First-principles data

a-HfO2 with a surface OH coverage of 6.7 per nm², reaction C8H11O3Si* + H* → C8H12O3Si at a full inhibitor layer of trimethoxy(phenyl)silane (bound by SiPh(OMe)3 + H* → SiC8H11O2* + CH4O; 2.5 per nm²), 1.19 nm² cell; transition-state theory on ωB97M-V//r2SCAN+rVV10 (remark: r2SCAN+rVV10 missed its lab check on layers' densities and losses; an unconfirmed saddle; one patch of a glass that a learned potential made; the loss may only thin the layer; with estimated vibrations); log10 of the net rate per site in s⁻¹, ignoring competing reactions (150 °C) -5.5; log10 of the net rate per site in s⁻¹, ignoring competing reactions (250 °C) -0.3; log10 of the net rate per site in s⁻¹, ignoring competing reactions (350 °C) 2.8; log10 of the net rate per site in s⁻¹, ignoring competing reactions (450 °C) 4.4
TiN(100) (clean surface), reaction Ru(EtCp)(NC4H4) → C11H12NRu* + H* (by C-H scission, on the surface's metal atoms; Ru(EtCp)(NC4H4) = (ethylcyclopentadienyl)(pyrrolyl)ruthenium) at a full inhibitor layer of acetic acid (bound by AcOH → C2H3O2* + ½ H2; 5.6 per nm²), less one molecule per cell,, 1.78 nm² cell, gas at 10 Pa; transition-state theory on optB88-vdW//r2SCAN+rVV10 (remark: not checked against measurements; assumes that the H is carried off; from a constrained structure, not a true saddle; its electronic state is in doubt; other bonds change too; with estimated vibrations); log10 of the net rate per site in s⁻¹, ignoring competing reactions (150 °C) -7.7; log10 of the net rate per site in s⁻¹, ignoring competing reactions (250 °C) -3.8; log10 of the net rate per site in s⁻¹, ignoring competing reactions (350 °C) -2.5
W(110) (clean surface), reaction SiH(NMe2)3 → Si(NMe2)3* + H* (SiH(NMe2)3 = tris(dimethylamino)silane) at a full inhibitor layer of butanethiol (bound by BuSH → C4H9S* + ½ H2; 6.1 per nm²), 1.48 nm² cell, gas at 10 Pa; transition-state theory on r2SCAN+rVV10 (remark: not checked against measurements; from a constrained structure, not a true saddle; the final products' energy is unknown; the inhibitors move aside, over an unknown barrier; with estimated vibrations); log10 of the net rate per site in s⁻¹, ignoring competing reactions (150 °C) -89.8; log10 of the net rate per site in s⁻¹, ignoring competing reactions (250 °C) -73.4; log10 of the net rate per site in s⁻¹, ignoring competing reactions (350 °C) -62.3
Cu(111) (clean surface), reaction C8H17S* → C8H17* + S* at a full inhibitor layer of 1-octanethiol (bound by OctSH → C8H17S* + ½ H2; 6.1 per nm²), 1.48 nm² cell; transition-state theory on rev-vdW-DF2//r2SCAN+rVV10 (remark: r2SCAN+rVV10 missed its lab check on layers' densities and losses; the product can fall back, so it assumes a further step that takes 1 s; the products may lie far above their lowest places; with estimated vibrations); log10 of the net rate per site in s⁻¹, ignoring competing reactions (150 °C) -15.3
α-cristobalite SiO2(101) with 4.9 Cl per nm², reaction Cl* + Hf(MeCp)2Me(OMe) → OMe* + Hf(MeCp)2MeCl (Hf(MeCp)2Me(OMe) = methoxo(methyl)bis(methylcyclopentadienyl)hafnium), 1.63 nm² cell, gas at 10 Pa; transition-state theory on optB88-vdW//r2SCAN+rVV10 (remark: r2SCAN+rVV10 missed its lab check on sticking probabilities; a higher saddle may lie on the way; an unconfirmed saddle; from a constrained structure, not a true saddle); log10 of the net rate per site in s⁻¹, ignoring competing reactions (150 °C) -5.7; log10 of the net rate per site in s⁻¹, ignoring competing reactions (250 °C) -5.4; log10 of the net rate per site in s⁻¹, ignoring competing reactions (350 °C) -5.2; log10 of the net rate per site in s⁻¹, ignoring competing reactions (450 °C) -5.0